compound & space group & system & method & remark & result \\
\hline
SmRh3C & Pm-3m & - & PBEsol+U & - & net spin moment 1.03 Bohr magnetons per atom \\
CaCu4P2 & R-3m & on the lattice of CaCu4As2 & GGA-PBEsol & without LO-TO splitting & ω_max(Γ) 288 cm⁻¹ \\